[r²SCAN+rVV10] As1 Li1 Rb2 [Cmcm, No. 63]: total magnetic moment per atom = 0.00 μB per atom
[r²SCAN+U] Mg3V2O5 [P2]: total magnetic moment per atom = 0.00 μB per atom